DFT results

With SevenNet-0 (machine-learned potential), we obtain for Au3Bi2 (No. 164) an E_form of -0.04 eV/atom.
Calculations on ordered Cd0.5Zn0.5Se0.5Te0.5 (No. 160) with DFT (PBE) yield an E_form of -0.56 eV/atom.
Calculations on C2O6Ti (No. 21) with DFT (PBEsol) yield an E_form of -1.62 eV/atom.
Calculations on CuRh2 (No. 140) with DFT (PBEsol) yield an E_form of 0.31 eV/atom.
With PBE+U, we obtain for CaCsF7V (No. 63) an E_form of -3.43 eV/atom.
With PET-OMat-S (machine-learned potential), we obtain for fct CoPt an E_form of -0.09 eV/atom.
Experiment gives CdI2 (phase not stated) a formation enthalpy of -48.6 kcal/mol, or -0.703 eV/atom (298 K). Calculations on 4H-CdI2 (No. 186) with PBE+D3(BJ) yield an E_form of -0.86 eV/atom.
Calculations on B2NSb (R3m) with PET-OMat-S (machine-learned potential) yield an E_form of 0.75 eV/atom.
Calculations on ordered Cd0.2Mg0.8S (No. 156) with DFT (PBEsol) yield an E_form of -1.26 eV/atom.
With DFT (PBEsol), we obtain for ordered HfVGe0.5Si0.5 (No. 99) an E_form of -0.73 eV/atom.
With PBE+D3(BJ), we obtain for ordered Bi2S1.5Te1.5 (No. 160) an E_form of -0.36 eV/atom.
With DFT (PBEsol), we obtain for ordered Cd0.25Zn0.75S0.875Se0.125 (No. 156) an E_form of -0.73 eV/atom.
Calculations on ordered TiS1.4Se0.6 (No. 156) with optB88-vdW (remark: doubtful: it includes the strain energy of another functional's geometry) yield an E_form of -1.56 eV/atom.
With DFT (PBEsol), we obtain for CInTi2 MAX phase an E_form of -0.76 eV/atom.
With revPBE, we obtain for L12 FeNi3 (No. 221) (remark: doubtful: it includes the strain energy of another functional's geometry) an E_form of -0.10 eV/atom.
With PET-MAD-S 1.6 (machine-learned potential), we obtain for CdPbSSe (No. 25) an E_form of -0.58 eV/atom.